Calculated properties

Compound  Space group  Case  Method  Remark  Result
HfO2(-111) (monoclinic, hydroxylated, 2.3 terminal OH nm⁻² + 2.3 bridging OH nm⁻²)  -  F atom (bonded to S, and to Hf of the surface) of intact adsorbed SF6, coverage 0.76 × 10¹⁴ cm⁻²  r²SCAN ΔSCF on r²SCAN+rVV10 geometries  not checked against measurements  ΔBE_initial(F 1s) vs. F bonded to S in SF6(g) 0.53 eV
indium gallium oxide (amorphous, 3 In per 1 Ga)  -  In atom (neighbours O at 2.17, 2.20, 2.23, 2.27, 2.30 and 2.39 Å; H at 1.97 Å; nearest metal In at 3.28 Å; 1.97 Å from the defect) at an O vacancy holding two H (charge 0; as two H on metals; the missing O was bonded to 3 In; nearest metals In at 1.9 Å, In at 2.1 Å, In at 2.1 Å, In at 3.7 Å and In at 3.7 Å)  r²SCAN  such values missed their lab check, which had only other elements; a learned potential made the glass  ¹¹⁵In C_Q 76 MHz; electric-field-gradient (EFG) asymmetry η 0.89
Hf0.5Zr0.5O2:Ba (Pca2₁, 9.38% cation-site substitution, 4.69% of O sites vacant for charge balance)  -  fully relaxed, single Zr15Hf14Ba3O61 SQS  r²SCAN+rVV10  a more distorted form of the stress-free polar phase is lower  effective CN of Ba 7.1; mean Ba bond length 2.604 Å; effective CN of Hf 6.4; mean Hf bond length 2.122 Å; effective CN of Zr 6.3; mean Zr bond length 2.137 Å
monoclinic cobalt(II) iodide  C2/m  -  optB88-vdW//rev-vdW-DF2  not checked against measurements; open d shells are described poorly without a U  Gf at 200 °C vs. solid Co and I2 gas at 1 bar (harmonic) -0.089 eV/atom; Gf at 300 °C vs. solid Co and I2 gas at 1 bar (harmonic) -0.038 eV/atom; Gf at 400 °C vs. solid Co and I2 gas at 1 bar (harmonic) 0.011 eV/atom
gaseous MoMeF2⁺  -  triplet, cation of: difluoro(methyl)molybdenum  B2GP-PLYP-D3(BJ)//ωB97X-D3(BJ)  the singlet is spin-contaminated, so the true gap is probably about twice this  electronic energy difference (singlet minus triplet) 0.34 eV
Os  P63/mmc  free-standing 1 nm diameter [0001] nanowire, 24 atoms per repeat  r²SCAN  this method missed its lab check on elements' work functions; magnetic here, unlike the bulk, perhaps spuriously  Φ 4.94 eV
CO adlayer on the Al/Sc-terminated Al3Sc(111) surface  -  in-plane cell area 1.16 nm²  rev-vdW-DF2  not checked against measurements; at best metastable in rev-vdW-DF2  adsorption energy per adsorbate averaged over the adlayer, 0.9 per square nanometre, negative if bound -1.16 eV; adsorption energy per adsorbate averaged over the adlayer, 12.1 per square nanometre, negative if bound -0.73 eV; adsorption energy per adsorbate averaged over the adlayer, 13.8 per square nanometre, negative if bound -0.65 eV
RuF* + H* → Ru* + HF* on Ru(0001)  -  -  rev-vdW-DF2  the saddle is only one stage's, and another may be higher; DFT didn't follow the whole path  r(Ru···F) of the scissile bond in the transition structure 2.10 Å; r(F···H) of the newly forming bond in the transition structure 1.29 Å; rigid-slab imaginary frequency at the first-order saddle point, given as a positive number 1145 1/cm; net atomic Bader charges summed over the adsorbate in the transition state -0.11 e; ΔE_ZPE‡ for the forward reaction -0.09 eV
gas-phase silylation reaction YCl3 + Si2H6 → Y(SiH3)Cl2 + SiH3Cl  -  -  ωB97M-V//ωB97X-D3(BJ)  not checked against measurements  enthalpy of reaction at 298 K 137.2 kJ mol⁻¹; ΔG_rxn (100 °C, 1 bar) 127.9 kJ mol⁻¹; ΔG_rxn (200 °C, 1 bar) 125.9 kJ mol⁻¹; ΔG_rxn (300 °C, 1 bar) 123.9 kJ mol⁻¹; ΔG_rxn (400 °C, 1 bar) 122.1 kJ mol⁻¹
alpha-quartz silica  -  complex formed by an interstitial H atom and an interstitial H atom (H_{i}–H_{i}), charge 0, atom: Si with 4 O at 1.61 to 1.62 Å, 2.5 Å from the defect  r²SCAN  -  ground-state partial charge on silicon from Bader analysis 3.23 e; shift in the QTAIM atomic charge of Si from its value in the defect-free crystal 0.00 e
Ir_6/β-Si3N4(10-10), NH2 density 4.5 nm⁻², NH density 4.5 nm⁻²  -  lowest-energy isomer identified, without surface reaction  HSE06+D3(BJ)//r²SCAN+rVV10  the same calculation in r2SCAN+rVV10 missed its lab check; may include a change of the surface itself; an atom lies within the surface  average binding energy per atom of the supported cluster, free-atom reference (positive = bound) 4.41 eV
gas-phase protolysis Ni(tmeda)Cl2 + CH3OH → Ni(tmeda)(CH3O)Cl + HCl  -  tmeda: tetramethylethylenediamine  ωB97X-D3(BJ)  -  interatomic distance R(Ni-O) of the newly created bond in the first product 1.87 Å; Mayer bond order between the newly bonded Ni and O atoms in the first product 0.75; Ni Hirshfeld charge (first product) 0.30 e; interatomic distance R(H-Cl) of the newly created bond in the second product 1.28 Å; Mayer bond order of the new H-Cl bond in the second product 0.99
tetragonal Al3Os2  I4/mmm  -  RPBE + Boltzmann transport  the same calculation in r2SCAN missed its lab check  electrical resistivity due to phonon scattering at 373 K, current along a 14.9 micro-ohm cm; electron-phonon resistivity at 373 K along [001] 64.9 micro-ohm cm; average electrical resistivity over crystal directions at 373 K, phonon scattering only 20.0 micro-ohm cm
chlorine-on-oxygen substitutional defect in InGaZnO4 (amorphous, low density, 5.53 g/cm³)  -  site average  DD-PBE0  a learned potential made the glass; not checked against measurements; the sites that gave a value needn't be typical  reaction energy for filling the oxygen vacancy with ½Cl2 (charge state 0 → +1, Fermi level at the CBM, negative if favorable) -1.29 eV; reaction energy for filling the oxygen vacancy with ½Cl2 (charge state +2 → +1, Fermi level at the CBM, negative if favorable) -2.42 eV
chd adsorbed on Ru/Si-terminated CsCl-type RuSi(110)  -  chd: 1,3-cyclohexadiene  optB88-vdW//rev-vdW-DF2  the same calculation in rev-vdW-DF2 missed its lab check on binding energies  harmonic Gibbs free energy of adsorption at 10 Pa and 200 °C -0.01 eV; harmonic Gibbs free energy of adsorption at 10 Pa and 300 °C 0.28 eV; harmonic Gibbs free energy of adsorption at 10 Pa and 400 °C 0.56 eV
cyclo[C(CF3)CHC(CF3)OSiHO] adsorbed on Ir(211)  -  -  rev-vdW-DF2  -  net QTAIM charge on the adsorbate 0.10 e; adsorption-induced work function change at a coverage of one adsorbate per 1.82 nm² 0.21 eV; wavenumber of the stiffest harmonic adsorbate mode 3089 1/cm
gallium zinc oxide (amorphous, 5 Ga per 1 Zn)  -  Ga atom (bonded to 4 O at 1.85 to 1.87 Å) (the lower in coupling of 2 such), quenched structure 2, no defects  r²SCAN with semicore states  such values missed their lab check; a learned potential made the glass  ⁷¹Ga quadrupole coupling constant (C_Q) 15.4 MHz
MoO2(CH3)Br* + H* → MoO2Br* + CH4* on Mo(110)  -  -  harmonic transition-state theory on RPBE//rev-vdW-DF2  only an estimate, as no saddle converged  200 °C forward rate constant per site at unit coverages, log10(k/s⁻¹) -2.9; 300 °C forward rate constant per site at unit coverages, log10(k/s⁻¹) 0.1; 400 °C forward rate constant per site at unit coverages, log10(k/s⁻¹) 2.2; log10 of the reverse rate coefficient in s⁻¹ per surface site at 300 °C, for unit coverages of the reacting species -2.6
the gas-phase dissociative ionization e⁻ + Ge(OEt) → Ge⁺ + OEt + 2 e⁻  -  -  B2GP-PLYP-D3(BJ)//ωB97X-D3(BJ)  not checked against measurements; a structure keeps a stray imaginary mode  thermodynamic threshold energy at 0 K 11.47 eV
gas-phase reaction TeH(iBu) → TeH2 + Me2C=CH2  -  -  transition-state theory on r²SCAN-D4//PBE0-D3(BJ)  not checked against measurements  common logarithm of the unimolecular rate coefficient in the high-pressure limit (s⁻¹), 200 °C -5.7; common logarithm of the unimolecular rate coefficient in the high-pressure limit (s⁻¹), 300 °C -2.1; common logarithm of the unimolecular rate coefficient in the high-pressure limit (s⁻¹), 400 °C 0.5
baddeleyite (zirconia)  -  complex formed by a missing O atom and C incorporated on the O sublattice (V_{O}–C_{O}), charge +1, spin 1/2, on the O site with 4 Zr at a mean 2.21 Å and the O site with 3 Zr at a mean 2.09 Å, about C1 symmetry, nucleus: O with 4 Zr at 2.16 to 2.27 Å, 2.62 Å from the atom with the most spin  DD-PBE0 on HSE06 geometries  this charge is never the stable one; the sign means little, as η is near 1  CQ(¹⁷O) 0.86 MHz
hexagonal In3AgZr5  P63/mcm  crystal structure from r2SCAN  LAK  -  Fermi velocity averaged over the Fermi surface 3.18 ×10⁵ m/s
the gas-phase dissociative electron attachment e⁻ + AsH(CF3) → As(CF3)⁻ + H  -  -  CCSD(T)//ωB97X-D3(BJ)  not checked against measurements  thermodynamic threshold energy at 0 K 1.17 eV
bare Si(100), with buckled dimers (p(2×2))  -  surface Si atom (bonded to 3 Si, and to Cl of the adsorbate; 0.5 Å below the adsorbate-free surface's top heavy atom; one of 2 alike) beside intact adsorbed InCl3, coverage 0.85 per nm²  PBEsol ΔSCF on r²SCAN+rVV10 geometries  its lab check passed, but had no case like this; partly dissociated, with a bond stretched by over 18%; at best metastable, as a reacted form is lower  Si 2p3/2 binding energy (referenced to the vacuum level of the adsorbate-free surface, calibrated to one measured line) 104.91 eV; XPS chemical shift of Si 2p3/2 from the substrate component 0.57 eV
Al(dmap) adsorbed on Al-terminated θ-CuAl2(001) precovered with 2.7 dmap per nm²  -  1.83 nm² cell, dmap: 1-dimethylamino-2-propoxide  RPBE//rev-vdW-DF2  the same calculation in rev-vdW-DF2 missed its lab check on clean surfaces; the surface itself rearranges; the search may have missed a lower arrangement of the layer  formation energy relative to Al(s), CH4(g), H2O(g), NH3(g) and H2(g) 6.31 eV
Cu (111), bare  -  HfCl4 adsorbed on a full inhibitor layer of 3-hexyne (bound by hexyne → C6H9* + ½ H2; 2.7 per nm²), 1.48 nm² surface unit cell, gas-phase pressure of 10 Pa  transition-state theory on r²SCAN+rVV10  not checked against measurements; the inhibitors move aside, over an unknown barrier; with estimated vibrations  log10 of the equilibrium fractional coverage by the intact molecule at 250 °C, ignoring reactions -4.0
O vacancy (V_O) in an MIM stack of amorphous HfO2 with Pt(111) electrodes  -  distance to the outermost electrode plane 9.4 Å, interface 1, in am-HfO2, coordination 4 Hf, sheet density 9.9×10¹³ cm⁻²  LAK  one site in one model; run without spin  charge state q(EF = EF,electrode) 2 e; defect-to-electrode electron transfer (Bader charge analysis) 0.93
tetragonal tungsten disilicide  I4/mmm  vacancy-mediated Cu diffusion, substituting for Si, as a complex with a vacant Si site  optB86b-vdW on r²SCAN geometries  the same calculation in r2SCAN missed its lab check; may not be converged with the cell's size  activation energy of diffusion at a fixed vacancy concentration 1.04 eV
amorphous In-Ga oxide (In:Ga = 1:5)  -  O atom (neighbours Ga at 1.89 Å (which has 4 O), Ga at 1.96 Å (5 O), Ga at 2.07 Å (5 O); 2.37 Å from the defect) at an O vacancy (charge +1; the missing O was bonded to 3 Ga; nearest metals Ga at 1.5 Å, Ga at 1.9 Å, Ga at 2.1 Å, Ga at 3.2 Å and Ga at 3.5 Å)  LAK on r²SCAN geometries  not checked against measurements; a learned potential made the glass; this form is never the stable one in HSE06  isotropic hyperfine interaction constant of the ¹⁷O nucleus -67.0 MHz; smallest-magnitude principal value of the ¹⁷O hyperfine tensor -51.4 MHz; principal ¹⁷O hyperfine coupling constant of intermediate magnitude -52.0 MHz; ¹⁷O hyperfine coupling Azz (largest-magnitude principal value) -97.7 MHz
cuprite cuprous oxide  -  complex formed by a missing O atom and Cl incorporated on the O sublattice (V_{O}–Cl_{O}), charge +1, atom: O with 4 Cu at 1.83 to 1.85 Å, 3.6 Å from the defect  PBEsol ΔSCF on r²SCAN geometries  such values missed their lab check  O 1s XPS chemical shift relative to the defect-free host 0.51 eV
wurtzite AlN with Gd on 16.7% of the cation sites  -  (0001) film at +2% biaxial strain, one quasi-random Al40Gd8N48 cell, lowest unconstrained path found for polarization reversal in 48 formula units  r²SCAN+rVV10  4f levels left out  volume per cation site (TS) 23.81 Å^3; axial ratio c/a at the transition state 1.541; computed band gap (at the transition state) 3.26 eV
sixfold-coordinated site on ScF3(100)  -  reaction ScCl2* + F* + SiCl4(g) → ScCl3* + SiFCl3(g) at a top Sc atom (originally bonded to 6 F), surface area of 1.62 nm² per cell  rev-vdW-DF2//r²SCAN+rVV10  not checked against measurements; a state may be metastable  reaction energy of the ligand uptake step 0.16 eV